DFT results

Formula  Space group  Case  Functional  Remark  Result
CaLaGa3OS6  P21  -  r²SCAN  -  hole mass (along b) 1.6 m_e; hole mass (at 7° from c) 2.0 m_e; hole mass (at 7° from the normal to the bc plane) 2.5 m_e
Ti8Zn2C3N3  P-3m1  -  r²SCAN  -  unscreened plasma energy of free electrons 3.04 eV; least unscreened plasma energy over polarisations 1.45 eV; lowest plasmon 12.60 eV; sunlight absorbed by an opaque piece 44 %; daylight through a 10 nm film 29 %; width of hyperbolic range 0.00 eV
Ga2PaBr6  R-3  -  r2SCAN+rVV10  -  volume 34.2 Å³ per atom
CaPdO3  P21/m  -  r2SCAN shifted to the HSE06 gap  -  calculated onset above band gap 0.51 eV; onset of direct absorption at 10 per μm 2.93 eV; direct absorption at 589 nm 0.00 per μm; efficiency of an ideal solar cell 0.5 μm thick by direct absorption 12.0 %
Li2Mg2Si4O11  P-1  -  r²SCAN  -  mean Bader charge (Li) 0.91 e; mean Bader charge (Mg) 1.77 e; mean Bader charge (Si) 3.33 e; mean Bader charge (O) -1.70 e
CdSb2F8  C2/m  -  r2SCAN+rVV10  -  energy above hull 24 meV/atom; cohesive energy 3.77 eV/atom; density 5.04 g/cm³; formation energy with spin-orbit coupling -2.481 eV/atom
PtBrCl3  Cc  -  r2SCAN+rVV10 shifted to the HSE06 gap  -  refractive index at 589 nm (nearly perpendicular to the bc plane) 2.75; refractive index at 589 nm (along b) 2.85; refractive index at 589 nm (at 3° from c) 3.04
ZrSbS4  C2/m  -  r2SCAN+rVV10  -  elastic constant (C46) -17.8 GPa
CaNi2RuGa4  R-3m  99Ru Mössbauer spectroscopy  r²SCAN  -  isomer shift against Ru metal (Ru) -0.51 mm/s; quadrupole coupling (Ru) -0.14 mm/s; field gradient Vzz (Ru) -1.86 ×10²¹ V/m²; field gradient's asymmetry (Ru) 0.00
cuprostibite (dicopper antimonide)  -  -  r²SCAN  -  permittivity at 633 nm (ε1) 2.9; permittivity at 633 nm (ε2) 12
Rb3Tb3NpS8  R-3m  -  r2SCAN+rVV10  4f levels left out  calculated band gap 1.10 eV
CaCuScTe3  Pnma  -  r2SCAN+rVV10 shifted to the HSE06 gap  -  refractive index at long wavelengths 3.06; electronic permittivity 9.39; refractive index at 589 nm 3.89; birefringence at long wavelengths 0.186; birefringence at 589 nm 0.735; onset of direct absorption at 1 per μm 1.42 eV
K3LiRhO4  C2/c  -  r2SCAN shifted to the HSE06 gap  -  onset of direct absorption at 1 per μm 2.86 eV; calculated onset above band gap 0.08 eV; onset of direct absorption at 10 per μm 3.08 eV; direct absorption at 589 nm 0.00 per μm; efficiency of an ideal solar cell 0.5 μm thick by direct absorption 5.0 %
La4Ni3O8  I4/mmm  -  HSE06  -  calculated least direct gap 1.75 eV
Y5Si2Te  I4/mcm  -  r²SCAN  -  site moments (Si) -0.04 μB
Pd4PtCu4  I4/mmm  -  r²SCAN  -  volume 13.6 Å³ per atom
Ba3Ag9Au2  Immm  -  r²SCAN  -  nearest neighbours (Ag–Ag) 2.82 Å; nearest neighbours (Ag–Au) 2.84 Å; nearest neighbours (Ba–Ag) 3.27 Å
Sr3Al2Ge3  Cmcm  -  r²SCAN  -  elastic constant (C11) 73.6 GPa; elastic constant (C12) 36.7 GPa; elastic constant (C13) 19.9 GPa; elastic constant (C22) 49.7 GPa; elastic constant (C23) 17.8 GPa; elastic constant (C33) 121 GPa
V12RuGe3  Pmmm  -  r²SCAN  -  mean Bader basin volume (V) 11.4 Å³; mean Bader basin volume (Ru) 20.2 Å³; mean Bader basin volume (Ge) 18.3 Å³
Ba2RhTiO6  Fm-3m  -  r²SCAN  -  colour CIELAB (L*) 54; colour CIELAB (a*) 3; colour CIELAB (b*) -8; colour CIELAB (C*) 9
Sr3In2Sn4  C2/m  -  r²SCAN  -  states at Fermi level with spin-orbit coupling 0.15 per eV per atom
VMoRu2  P4/mmm  -  r²SCAN  -  electrons per atom (filled shells, V 3d) 3.8; band centre from the Fermi level (filled shells, V 3d) -3.13 eV; electrons per atom (filled shells, Mo 4d) 5.1; band centre from the Fermi level (filled shells, Mo 4d) -2.70 eV; electrons per atom (filled shells, Ru 4d) 7.2; band centre from the Fermi level (filled shells, Ru 4d) -3.25 eV
Sc5Ga2Sn2  Cmce  -  r²SCAN  -  colour CIELAB (L*) 72; colour CIELAB (a*) 4; colour CIELAB (b*) 1; colour CIELAB (C*) 4
NiTi2S4  Fd-3m  -  r²SCAN  -  states at the Fermi level 0.25 per eV per atom
GaSAt  P21/c  -  r2SCAN+rVV10  -  volume 30.1 Å³ per atom
ZnReF6  R-3  -  r²SCAN  -  volume 13.0 Å³ per atom
FrHS3  P21  -  r2SCAN+rVV10  -  energy above hull 34 meV/atom; density 3.81 g/cm³; formation energy with spin-orbit coupling -0.539 eV/atom
Hf6C3ON2  C2/m  -  r²SCAN  -  mean Bader basin volume (Hf) 11.3 Å³; mean Bader basin volume (C) 13.5 Å³; mean Bader basin volume (O) 11.7 Å³; mean Bader basin volume (N) 12.7 Å³
Nb12PdGa3  Pmmm  -  r²SCAN  -  resistivity times mean free path along worst axis 18.1 ×10⁻¹⁶ Ω m²
chalcopyrite MgSnSb2  -  -  r2SCAN+rVV10 shifted to the HSE06 gap  -  refractive index at 589 nm (across c) 3.75; refractive index at 589 nm (along c) 3.45
CsCuMnBr6  P1  -  r2SCAN+U+rVV10  -  quadrupole coupling size (Cu) 60.3 MHz; highest NQR line (Cu) 30.9 MHz; field gradient Vzz (Mn) -0.47 ×10²¹ V/m²; field gradient's asymmetry (Mn) 0.52; quadrupole coupling size (Mn) 3.77 MHz; highest NQR line (Mn) 1.08 MHz
ScZrTiAl  P4/nmm  -  r²SCAN  -  field gradient Vzz (Sc) -2.41 ×10²¹ V/m²; field gradient's asymmetry (Sc) 0.00; quadrupole coupling size (Sc) 12.8 MHz; highest NQR line (Sc) 2.74 MHz; field gradient Vzz (Zr) 2.01 ×10²¹ V/m²; field gradient's asymmetry (Zr) 0.00